Q: What does PBEsol give for the band of the bend of OH bonded to Si (one mode per cell) at the reacting site before the step O-H* + SiMe3(NMe2) → O-SiMe3* + HNMe2 on α-quartz SiO2(10-10) with 7.6 vicinal silanols per nm² (1.3 nm² per periodic cell) (remark: not checked against measurements)?
A: The infrared intensity (per cell, field normal to the surface) is 18 km/mol.

Task: estimate the r2SCAN+rVV10 on rev-vdW-DF2 geometries result for an ordered monolayer of the aminosilane C16H37NSi (O-H* + R-SiMe2(NMe2) → O-SiMe2R* + HNMe2, R = dodecyl) on hydroxylated m-HfO2(-111) with 2.3 μ1-OH and 2.3 bridging OH per nm² (2.29 molecules/nm², 1 per cell) (remark: not checked against measurements).
Answer: reaction energy per molecule (from the uncoated surface and the gas, negative if favourable) -1.92 eV